## Zr3V (space group Fm-3m, cubic)
PBEsol results
ρ_calc: 6.780 g cm⁻³
⟨dNN⟩: 2.956 Å
a: 6.826 Å
average bond length from V to its 8 closest atoms: 2.956 Å
average bond length from Zr to its 8 closest atoms: 2.956 Å

## titanium mononitride, +1.2% axial strain in the [001] direction
PBEsol results
ρ_calc: 5.486 g cm⁻³
⟨dNN⟩: 2.098 Å
shortest bond length from Ti to its first coordination sphere: 2.098 Å
maximum first-shell bond length around titanium: 2.127 Å
mean transverse strain ε_trans: -0.174 %
experiment: unstrained TiN (Fm-3m): density 5.39 g/cm³

## B1 calcium sulphide, (001) plane strained biaxially by +2.4%
PBEsol results
ρ_calc: 2.578 g cm⁻³
⟨dNN⟩: 2.794 Å
shortest bond length from S to its first coordination sphere: 2.794 Å
maximum first-shell bond length around sulfur: 2.883 Å
out-of-plane strain normal to (001): -0.774 %
experiment: unstrained CaS (oldhamite, Fm-3m): density 2.59 g/cm³ (calculated from X-ray cell)

## CaCSe3 (space group R-3c, rhombohedral)
PBEsol results
ρ_calc: 3.729 g cm⁻³
⟨dNN⟩: 2.069 Å
a: 6.465 Å
unit-cell edge length c: 21.33 Å
d_avg (Se site to first-shell neighbours): 1.855 Å

## NiCuGa (space group P3m1, trigonal)
PBEsol results
ρ_calc: 8.755 g cm⁻³
⟨dNN⟩: 2.459 Å
a: 2.660 Å
unit-cell edge length c: 5.942 Å
average distance from the Ga site to its 12 nearest neighbors: 2.586 Å

## CuAgO (space group Cmme, orthorhombic)
PBEsol results
ρ_calc: 7.088 g cm⁻³
⟨dNN⟩: 1.907 Å
average bond length from Cu to its 2 closest atoms: 1.810 Å
average bond length from Ag to its 2 closest atoms: 2.102 Å

## HfV2B6 (space group R-3m, rhombohedral)
PBEsol results
ρ_calc: 7.544 g cm⁻³
⟨dNN⟩: 1.941 Å
a: 5.251 Å
unit-cell edge length c: 9.546 Å
average bond length from Hf to its 12 closest atoms: 2.373 Å
average bond length from V to its 12 closest atoms: 2.362 Å

## AuCuAl (space group F-43m, cubic)
PBEsol results
ρ_calc: 9.743 g cm⁻³
⟨dNN⟩: 2.515 Å
a: 5.809 Å
average distance from the Au site to its 4 nearest neighbors: 2.515 Å